Computed values

* Pb5HgS6 (P-6m2): PET-OMat-S (machine-learned potential) enthalpy of formation -0.37 eV/atom
* MgHg3Te4 (Cm): DFT-PBE (remark: doubtful: it includes the strain energy of another functional's geometry) enthalpy of formation -0.35 eV/atom